DFT results

HSE06 predicts that monoclinic LaSe2 (#14) has a ΔE_f of -1.98 eV per atom.